{"compound": "amorphous InGaZnO4 cooled from the melt at 270 K/ps", "system": "O atom (bonded to 2 In and 2 Zn; 3.88 Å from the defect) at interstitial H (charge -1; as a hydroxyl; nearest metals In at 2.5 Å, In at 2.5 Å, In at 2.8 Å, Zn at 2.8 Å and In at 3.0 Å)", "method": "r2SCAN", "remark": "such values missed their lab check; a learned potential made the glass; metals trap two of the electrons, and in HSE06 such forms are almost never as stable as charge +1", "¹⁷O quadrupole coupling C_Q (eQV_zz/h) [MHz]": 3.57, "electric field gradient asymmetry parameter": 0.74}